We ran MACE-MPA-0 (machine-learned potential) on MgCdSSe [R3m] (uniaxially strained by -0.75% along [0001]) and found that its energy relative to the unstrained structure is 0.289 meV atom⁻¹ and its tension-positive uniaxial stress is -0.464 GPa.
We ran DFT (PBEsol) on SrRuFeO6 [P-31c] (under biaxial strain of -1.5% in the (0001) plane) (remark: doubtful: two programs disagree under PBEsol) and found that its energy relative to the unstrained structure is 4.800 meV atom⁻¹.
We ran rVV10 on C6H9N3S2 [P2_1] (under biaxial strain of +1.5% in the (001) plane) and found that its energy relative to the unstrained structure is 0.149 meV atom⁻¹ and its avg. in-plane stress (+ = tension) is 0.174 GPa.
We ran PET-OMAD-S (machine-learned potential) on Au [Fm-3m] (+0.75% biaxial strain in the (111) plane) and found that its energy relative to the unstrained structure is 0.630 meV atom⁻¹ and its avg. in-plane stress (+ = tension) is 0.771 GPa.
We ran DFT (r2SCAN) on β-cristobalite SiO2 [I-42d] (+6.75% shear strain between [100] and [001]) and found that its energy relative to the unstrained structure is 6.061 meV atom⁻¹ and its τ is 2.081 GPa.
We ran DFT (r2SCAN) on YRu3Si2 [P6/mmm] (+1% biaxial strain in the (10-10) plane) and found that its energy relative to the unstrained structure is 3.082 meV atom⁻¹ and its avg. in-plane stress (+ = tension) is 3.216 GPa.
We ran MACE-MPA-0+D3(BJ) (machine-learned potential) on UO2Br [Cmcm] (uniaxially strained by +0.8% along [100]) and found that its energy relative to the unstrained structure is 1.339 meV atom⁻¹ and its tension-positive uniaxial stress is 2.593 GPa.
When ordered GeSe0.25Te0.75 [Pm] (uniaxially strained by +1.6% along [100]) is calculated with rev-vdW-DF2, the energy relative to the unstrained structure is 9.653 meV atom⁻¹ and the tension-positive uniaxial stress is 1.256 GPa.
We ran PET-OMat-S (machine-learned potential) on CrPd2 [P2_1/m] (under biaxial strain of +2.4% in the (001) plane) and found that its energy relative to the unstrained structure is 7.390 meV atom⁻¹ and its avg. in-plane stress (+ = tension) is 2.932 GPa.
We ran PET-OMat-S (machine-learned potential) on Ba2ZnO3 [Immm] (+2% strain along the [100] axis, no transverse cell relaxation) and found that its energy relative to the unstrained structure is 2.470 meV atom⁻¹ and its tension-positive uniaxial stress is 2.138 GPa.
We ran PET-MAD-S 1.6 (machine-learned potential) on ZrTa6C7 [C2/m] (+3% biaxial strain in the (001) plane) and found that its energy relative to the unstrained structure is 28.71 meV atom⁻¹ and its avg. in-plane stress (+ = tension) is 13.51 GPa.
We ran DFT (r2SCAN) on Ga3AlP2As2 [Fmm2] (+1.5% biaxial strain in the (100) plane, other dimensions held) and found that its energy relative to the unstrained structure is 5.648 meV atom⁻¹ and its avg. in-plane stress (+ = tension) is 2.829 GPa.